TiPtSi (space group Pnma), neutral Ti$_{\mathrm{Pt}}$ center, 24-atom simulation cell, with respect to the elemental phases by PBEsol (remark: doubtful: it includes the strain energy of another functional's geometry) -> formation energy 1.24 eV
ordered Sc$_{0.75}$Al$_{0.25}$N (space group P$\bar{4}$3m), neutral Al$_{\mathrm{Sc}}$ center, 32-atom simulation cell, with respect to the elemental phases by revTPSS (remark: doubtful: it includes the strain energy of another functional's geometry) -> formation energy 0.60 eV
beta-Si$_3$N$_4$, neutral Si$_{\mathrm{i}}$ center, 28-atom supercell, Si-rich conditions by PET-OMat-S (machine-learned potential) -> formation energy 6.32 eV
InGaZnO4 (space group R3m), neutral O vacancy (next to 1 Ga and 3 In), 28-atom cell, from the pure elements by WC (remark: doubtful: it includes the strain energy of another functional's geometry) -> formation energy 4.39 eV
ordered In$_{0.25}$Ga$_{0.75}$Te (space group P3m1), neutral V$_{\mathrm{Te}}$ center (site 1 of 4), 32-atom simulation cell, with respect to the elemental phases by PET-OMat-S+D3(BJ) (machine-learned potential) -> formation energy 1.71 eV
Ti4CN3 (space group Cmmm), neutral C-on-N antisite (site 1 of 2), 32-atom cell, from the pure elements by r2SCAN -> formation energy 1.76 eV
PbCl$_2$ (space group Fm$\bar{3}$m), neutral V$_{\mathrm{Cl}}$ center, 24-atom supercell, Cl-rich conditions by PBEsol -> formation energy 3.26 eV
trigonal Te (space group P3121), neutral F interstitial, 27-atom cell, from the pure elements by PET-MAD-S 1.6+D3(BJ) (machine-learned potential) -> formation energy -1.72 eV
ordered Sc$_{0.5}$Al$_{0.5}$N (space group Pna2$_1$), neutral V$_{\mathrm{Al}}$ center, 32-atom simulation cell, with respect to the elemental phases by PBE (remark: doubtful: it includes the strain energy of another functional's geometry) -> formation energy 9.07 eV
HfNBr, neutral V$_{\mathrm{N}}$ center in a sheet, 24-atom simulation cell, with respect to the elemental phases by SevenNet-l3i5 (machine-learned potential) -> formation energy 4.35 eV
RuAl (space group P4/mmm), neutral V$_{\mathrm{Ru}}$ center, -2.4% biaxial (001) strain, 32-atom supercell, Al-rich conditions by PET-OMAD-S (machine-learned potential) -> formation energy 0.05 eV
Sn$_2$Si$_7$C (space group P1), neutral C$_{\mathrm{Sn}}$ center (site 1 of 2), 30-atom simulation cell, with respect to the elemental phases by PBE (remark: doubtful: it includes the strain energy of another functional's geometry) -> formation energy 0.21 eV
B$_3$P$_2$Sb (space group P3m1), neutral V$_{\mathrm{P}}$ center (site 1 of 2), 24-atom simulation cell, with respect to the elemental phases by PBE -> formation energy 3.92 eV
ordered Hf$_{0.5}$Zr$_{0.5}$S$_{1.5}$Se$_{0.5}$ (space group P3m1), neutral V$_{\mathrm{S}}$ center (site 2 of 3), 24-atom simulation cell, with respect to the elemental phases by r2SCAN+D3(BJ) -> formation energy 4.72 eV
ordered Ge$_{0.9}$Sn$_{0.1}$ (space group R3m), neutral V$_{\mathrm{Ge}}$ center (site 6 of 9), 30-atom supercell, Sn-rich conditions by PBEsol (remark: doubtful) -> formation energy 2.48 eV
alpha-Ga$_4$GeO$_8$ (space group C2/m), neutral H$_{\mathrm{i}}$ center, 26-atom simulation cell, with respect to the elemental phases by MACE-MPA-0 (machine-learned potential) -> formation energy -0.31 eV